DFT results

- Ca6Si3O11(OH)2 (P-1): DFT (r2SCAN) mass density 2.99 g/cm^3, energy relative to the most stable decomposition products -1 meV per atom, cohesive energy 5.89 eV atom⁻¹ [observed: density = 2.97 g/cm³ (dellaite, calculated from X-ray cell)]
- Sr3YAlNb4SiO14 (P21): SCAN mass density 5.30 g/cm^3
- Hf1 N2 Ti1 (R-3m): DFT (r2SCAN) mass density 9.95 g/cm^3, energy relative to the most stable decomposition products 41 meV per atom, cohesive energy 7.05 eV atom⁻¹, electronic DOS g(EF) 0.39 per eV per atom
- Al1 Cu1 Zn2 Zr2 (C2/m): DFT (PBEsol) mass density 6.99 g/cm^3, energy relative to the most stable decomposition products 21 meV per atom, electronic DOS g(EF) 0.77 per eV per atom
- LuTiN2 (R-3m): DFT (r2SCAN) mass density 9.29 g/cm^3, energy relative to the most stable decomposition products 86 meV per atom, cohesive energy 6.54 eV atom⁻¹, electronic DOS g(EF) 0.34 per eV per atom
- KU2N2Te2 (I4/mmm): DFT (r2SCAN) mass density 8.01 g/cm^3, energy relative to the most stable decomposition products -70 meV per atom, cohesive energy 5.25 eV atom⁻¹, electronic DOS g(EF) 0.42 per eV per atom
- Ac2 Ag1 Li1 O4 (P21): DFT (r2SCAN) mass density 8.49 g/cm^3, energy relative to the most stable decomposition products 80 meV per atom, cohesive energy 5.45 eV atom⁻¹
- cubic double perovskite Ba2ZnWO6: r²SCAN+rVV10 mass density 7.74 g/cm^3, energy relative to the most stable decomposition products -32 meV per atom, cohesive energy 5.92 eV atom⁻¹
- Hf1 Lu2 N3 (P-3m1): DFT (r2SCAN) mass density 12.56 g/cm^3, energy relative to the most stable decomposition products 5 meV per atom, cohesive energy 6.95 eV atom⁻¹, electronic DOS g(EF) 0.16 per eV per atom
- MnSn3O8 (Pmmm): r²SCAN+rVV10 mass density 6.60 g/cm^3, energy relative to the most stable decomposition products 49 meV per atom, cohesive energy 4.99 eV atom⁻¹
- Ag1 O2 Pd1 (I41/amd): DFT (r2SCAN) mass density 7.55 g/cm^3, energy relative to the most stable decomposition products 66 meV per atom, cohesive energy 3.52 eV atom⁻¹, electronic DOS g(EF) 0.50 per eV per atom
- Na2C13(BH4) (P3): r²SCAN+rVV10 mass density 1.93 g/cm^3, energy relative to the most stable decomposition products 19 meV per atom, cohesive energy 6.02 eV atom⁻¹, electronic DOS g(EF) 0.06 per eV per atom
- Ge1 Na3 P3 Sn2 (P31m): r²SCAN+rVV10 mass density 3.62 g/cm^3, energy relative to the most stable decomposition products 19 meV per atom, cohesive energy 3.15 eV atom⁻¹
- Zr3Os3SiP2 (P-62m): DFT (r2SCAN) mass density 11.11 g/cm^3, energy relative to the most stable decomposition products -47 meV per atom, cohesive energy 6.92 eV atom⁻¹, electronic DOS g(EF) 0.43 per eV per atom
- Ba16 Mg15 P32 Si1 Sr16 (Cm): LAK mass density 3.53 g/cm^3, energy relative to the most stable decomposition products 75 meV per atom
- Ba2 Ge1 Os2 Sc4 Sn1 (P4/nmm): DFT (r2SCAN) mass density 6.81 g/cm^3, energy relative to the most stable decomposition products 50 meV per atom, cohesive energy 4.99 eV atom⁻¹, electronic DOS g(EF) 0.45 per eV per atom
- Cr2 Ni1 O4 (P43212): r²SCAN+U mass density 5.23 g/cm^3, energy relative to the most stable decomposition products 19 meV per atom [observed: Cr2 Ni1 O4 (spinel, Fd-3m): density = 5.27 g/cm³]
- Pt2 Sb1 Te3 (P-3m1): DFT (LDA) mass density 10.53 g/cm^3, energy relative to the most stable decomposition products 35 meV per atom, electronic DOS g(EF) 0.34 per eV per atom
- Be1 F4 Mg1 (I41/a): DFT (r2SCAN) mass density 3.36 g/cm^3, energy relative to the most stable decomposition products 81 meV per atom, cohesive energy 5.09 eV atom⁻¹
- Al1 Li1 Nb2 O12 Ta2 (Cmm2): DFT (r2SCAN) mass density 6.50 g/cm^3, energy relative to the most stable decomposition products 35 meV per atom, cohesive energy 6.76 eV atom⁻¹
- CsBa11La4Au24Zn8 (P6/mmm): DFT (r2SCAN) mass density 9.43 g/cm^3, energy relative to the most stable decomposition products 21 meV per atom, cohesive energy 3.47 eV atom⁻¹, electronic DOS g(EF) 0.60 per eV per atom
- HoSeCl (Pmmn): rev-vdW-DF2 mass density 5.50 g/cm^3, energy relative to the most stable decomposition products 9 meV per atom
- Na2Zn2Al7P9 (P3m1): r²SCAN+rVV10 mass density 2.67 g/cm^3, energy relative to the most stable decomposition products 22 meV per atom, cohesive energy 3.85 eV atom⁻¹
- Li3 O4 Pa1 (Pm-3n): DFT (r2SCAN) mass density 6.61 g/cm^3, energy relative to the most stable decomposition products 233 meV per atom, cohesive energy 5.47 eV atom⁻¹